Calculated properties

The (Ca_Ga + Sc_Ga) complex in wurtzite GaN (P6₃mc) (charge 0, spin 1/2, about C1 symmetry, nucleus: Ga with 4 N at 1.92 to 1.96 Å, 1.96 Å from the atom with the most spin, the lower in isotropic coupling's size of 2 such) was studied in HSE06 hybrid DFT, where its nuclear quadrupole coupling constant (NQCC) of gallium-69 equals 22.3 MHz, its EFG asymmetry (Vxx − Vyy)/Vzz equals 0.28, its Voronoi spin population of the atom equals -0.008 electrons, its spin-up minus spin-down s occupation in the atom's PAW sphere equals -0.005 electrons, its spin-up minus spin-down p occupation in the atom's PAW sphere equals -0.012 electrons and its atomic d spin population ρd (PAW sphere) equals 0.008 electrons.